Computed values

When amorphous Al0.6B0.4O0.91N0.39 on Ge is calculated with r2SCAN meta-GGA (remark: a learned potential made the glass; this method failed its lab check), the ρ (insulator) is 2.408 g/cm^3 and the optical permittivity of the dielectric is 2.725. We ran r2SCAN meta-GGA on Sr₂Y₂O₅ on 4H-SiC (remark: a learned potential made the glass) and found that its ρ (insulator) is 4.574 g/cm^3 and its optical permittivity of the dielectric is 3.481.